DFT results

PW91 run on potassium gold chloride KAuCl4 (space group I4/mcm, no. 140), (100) face, d_slab = 10.6 Å finished: IP = 6.8 eV
LAK run on Li2Sn5 (space group P4/mbm) finished: N(E) within ~0.4 eV of E_F = 0.318 states/eV per atom
MACE-MPA-0 (machine-learned potential) run on intermetallic NbW(100) (space group Cmme, no. 67), d_slab = 9.7 Å finished: γ_surf = 3.0 J m⁻²
SevenNet-0 (machine-learned potential) run on In6P2As2BiSb (space group C2, no. 5) finished: mean atomic volume = 31 Å³ per atom
HSE06 run on GeSi2N4 (space group Cc, no. 9), neutral germanium vacancy, cell size N_atoms = 28 finished: computed widest DOS gap near the Fermi level E_F = 2.617 eV, computed energy gap between occupied and unoccupied states = 1.295 eV, M_tot per cell = 4 μB, max. atomic spin moment m_s = 0.555 μB
LDA run on K2AgBi (space group Cmcm) finished: hole eff. mass (directional harmonic avg.) = 1.395 m0
HSE06 run on Ge2CrMoTe6, 2D sheet finished: max. atomic spin moment m_s = 3.483 μB
vdW-DF-cx run on GeC (space group Imm2, no. 44) finished: computed band gap = 0.0 eV
PBEsol run on palladium silicide PdSi (space group P213, no. 198), (001) face, d_slab = 7.3 Å finished: work function = 4.6 eV
PW91 run on intermetallic NbCo2Al(110) (space group P4/mmm, no. 123), d_slab = 7.9 Å finished: N(E) within ~0.2 eV of E_F = 1.109 states/eV per atom
PBE run on tin germanide SnGe4 (space group C2/m, no. 12), neutral hydrogen interstitial, cell size N_atoms = 30 (remark: doubtful) finished: N(E) within ~0.4 eV of E_F = 0.137 states/eV per atom
PBE+D3(BJ) run on Sn3GeO8 (space group Cmmm, no. 65), neutral tin vacancy (site 1 of 2), cell size N_atoms = 24 finished: M_tot per cell = 4 μB, max. atomic spin moment m_s = 0.557 μB
r2SCAN+D3(BJ) run on ScAgP2S6 (space group P-31c, no. 163), 2D sheet, 1-layer finished: cleavage energy E_cl = 0.3 J m⁻²
SevenNet-0 (machine-learned potential) run on intermetallic PdFe(11-20) (space group R-3m, no. 166), d_slab = 8.1 Å finished: γ_surf = 1.9 J m⁻²
WC run on intermetallic Y4InCu3 (space group Im-3m, no. 229) (remark: doubtful: it includes the strain energy of another functional's geometry) finished: formation energy referenced to the Pm-3m phases of YCu and YIn = 58.10 meV atom⁻¹
PBEsol run on GaInAsSb (space group R3m, no. 160), neutral gallium self-interstitial, supercell size: 28 atoms, reference: pure elements (remark: doubtful: it includes the strain energy of another functional's geometry) finished: energy of formation = 1.0 eV
SCAN run on SbN, 2D sheet finished: IP = 5.1 eV
HSE06 run on SbAsN2, 2D sheet finished: IP = 5.5 eV
PET-MAD-S 1.6 (machine-learned potential) run on PtPdGeSi (space group P21/m, no. 11) finished: compression modulus = 140 GPa
PBE+D3 run on 15R-ZnS(11-20) (space group R3m, no. 160), d_slab = 7.6 Å (remark: doubtful: it includes the strain energy of another functional's geometry) finished: γ_surf = 0.7 J m⁻²
LDA run on niobium selenide NbSe2 (space group P63/mmc, no. 194), 2D sheet, 1-layer finished: work function = 5.2 eV
PBEsol run on CdZnSeTe (space group R3m, no. 160) finished: a-axis lattice constant = 4.302 Å, unit-cell parameter c = 21.04 Å
PBEsol run on intermetallic PtNiZn2(110) (space group Pmmm, no. 47), d_slab = 10.7 Å finished: work function = 5.0 eV
HSE06 run on tin germanide SnGe3 (space group P63mc, no. 186) (remark: doubtful: the step to a band edge, which was taken from another method's bands, may not hold here) finished: computed energy gap between occupied and unoccupied states = 0.000 eV